compound, system, theory, remark, work function with the adsorbate [eV]
bare (100) face of TiN, "adsorbed product of the step SiH(NMe2)3 → SiH(NMe2)2* + NMe2*, coverage 0.86 per nm²", r2SCAN on r2SCAN+rVV10 geometries, the program warned about the relaxation's electronic state; the product may have lower forms, 2.94
pristine Al(111), "intact adsorbed N2O, coverage 0.91 per nm²", r2SCAN on r2SCAN+rVV10 geometries, "at best metastable, as a reacted form is lower", 4.51
bare (110) face of NiAl, "intact adsorbed NbCl5, coverage 1.08 per nm²", r2SCAN on r2SCAN+rVV10 geometries, -, 5.70
bare Cu(111), "intact adsorbed pyrrole, coverage 1.14 per nm²", r2SCAN on r2SCAN+rVV10 geometries, -, 3.80
pristine Ni(111), "reacted Mo(CO)6 (split into C5MoO5 (on Ni) and CO (on Ni)), coverage 1.20 per nm²", r2SCAN on r2SCAN+rVV10 geometries, other products may be lower, 5.57
pristine Ir(111), "intact adsorbed SiBr4, coverage 0.98 per nm²", r2SCAN on r2SCAN+rVV10 geometries, "at best metastable, as a reacted form is lower", 5.37